| compound | space group | system | functional | remark | result |
|---|---|---|---|---|---|
| CsNbSe3 | Pm-3m | - | PBEsol | - | heat of formation -0.82 eV atom⁻¹ |
| trigonal InGa5P5As | P3m1, #156 | +1% uniaxial strain parallel to [0001] | PET-MAD-S 1.6+D3(BJ) (machine-learned potential) | - | E(ε) − E(0) 0.940 meV atom⁻¹; stress along the uniaxial loading direction (positive for tension) 1.420 GPa |
| orthorhombic K5RbS6 | Amm2, #38 | - | PET-OMAD-S (machine-learned potential) | without LO-TO splitting | highest optical phonon frequency at Γ 475 cm⁻¹ |
| monoclinic BaCaMg4As4 | P2/m, #10 | (001)-plane biaxial strain: -2.4% | LAK | - | cell volume per atom 24.8 Å^3/atom |
| orthorhombic Cu3NbTe2S2 | Cmm2, #35 | - | MACE-MPA-0+D3(BJ) (machine-learned potential) | - | heat of formation -0.39 eV atom⁻¹ |
| tetragonal Fe2CoNi | P4/mmm, #123 | (001)-plane biaxial strain: +1% | EAM (force field) | - | cell volume per atom 11.5 Å^3/atom |
| orthorhombic Ba3B2P4 | P212121, #19 | - | PBEsol | - | cell volume per atom 28.2 Å^3/atom |
| In2NP | P-4m2 | - | RPBE | - | heat of formation 0.06 eV atom⁻¹ |
| tetragonal Hg3S2Se | I-4m2, #119 | keeping the Cd3S2Se lattice | PBEsol | - | ⟨dNN⟩ 2.549 Å; avg. NN distance at the Hg site (4 neighbors) 2.564 Å |
| rhombohedral IrCo3Si4 | R3, #146 | +2% axial strain along [0001] at fixed cross-section | rVV10 | - | E(ε) − E(0) 5.244 meV atom⁻¹; stress along the uniaxial loading direction (positive for tension) 6.937 GPa |
| orthorhombic ordered Hf0.25Zr0.75O2 | Cmmm, #65 | keeping the HfTi3O8 lattice | PBEsol | - | mh* (harmonic average over directions) 1.820 m_e |
| hexagonal Fe7Ge4 | P-6m2, #187 | (11-20)-plane biaxial strain: -1% | PBE | - | electronic density of states near the Fermi level (within about 0.4 eV) 0.836 states/eV per atom; spin polarization near EF -32.58 %; highest spin magnetic moment among all atomic sites 2.320 Bohr magnetons; E(ε) − E(0) 2.015 meV atom⁻¹; average in-plane stress (σxx + σyy)/2 (tensile > 0) -2.614 GPa |